First-principles data

| Formula | Case | Functional | Remark | Hf 4f7/2 XPS binding energy referred to the vacuum level of the surface before adsorption and calibrated to a single measured peak [eV] |
|---|---|---|---|---|
| hydroxylated m-HfO₂(-111) with terminal and bridging OH coverages of 2.3 and 2.3 nm⁻² | surface Hf atom (bonded to 7 O; 1.6 Å below the adsorbate-free surface's top heavy atom) beside reacted SiMe3Cl (split into C3H9Si (on O) and Cl (on Hf)), 0.76 nm⁻² coverage | r²SCAN ΔSCF on r²SCAN+rVV10 geometries | its lab check passed, but had no case like this; its calibration, in a metal, may not carry over; other products may be lower; less sure for a transition metal in a compound | 21.55 |